Computed values

When neutral V$_{As}$ (site 1 of 2) in Ga$_{6}$NP$_{3}$As$_{2}$ (Pm) (supercell of 24 atoms) is calculated with r2SCAN, the average displacement of first-nearest-neighbor atoms away from the defect site is -0.128 Å and the maximum host-atom displacement is 0.395 Å.

When the (1 0 0) facet of ScNiP (Pnma) (12.5 Å thick film) is calculated with LDA, the mean density of states in a window of roughly ±0.2 eV centred on E$_{F}$ is 0.496 states/eV per atom.

We ran SG4 on the (10-10) surface of La3Pd2CuIn3 (P-62m) (13.2 Å film) (remark: doubtful: it includes the strain energy of another functional's geometry) and found that its E$_{surf}$ is 1.24 J m-2.

When Ag$_{8}$SbAs$_{2}$ (C2/m) is calculated with r2SCAN, the ρ$_{calc}$ is 8.699 g/cc, the average distance from each atom to its closest neighbor is 2.671 Å, the unit-cell parameter a is 8.156 Å, the lattice constant b is 11.46 Å, the length of lattice vector c is 4.659 Å and the ∠(a, c) of the conventional cell is 96.11 deg.

When ScAl$_{3}$Te$_{6}$ (R3) is calculated with SCAN+rVV10, the directionally averaged hole effective mass (harmonic mean) is 0.324 mₑ and the excess enthalpy over a mechanical mixture of R$\bar{3}$ Sc$_{2}$Te$_{3}$ and R$\bar{3}$ Al$_{2}$Te$_{3}$ is 29.18 meV atom⁻¹.

When S substituting for O (next to 1 Ir) in Ba2IrO4 (I4/mmm) (1 in 20) is calculated with r2SCAN, the unit-cell parameter a is 4.031 Å, the length of lattice vector c is 13.62 Å, the average distance from the impurity site to its closest neighbour is 2.326 Å and the relative variation of the volume per atom is 3.076 %.

When Ta$_{2}$Nb$_{4}$C$_{3}$ (Cm) is calculated with optB88-vdW, the mean density of states in a window of roughly ±0.4 eV centred on E$_{F}$ is 0.463 states/eV per atom.

When neutral H$_{i}$ in ZnGaBi (F$\bar{4}$3m) (24-atom host supercell, chemical potentials taken from the elemental phases) is calculated with r2SCAN (remark: doubtful), the formation energy is 0.69 eV.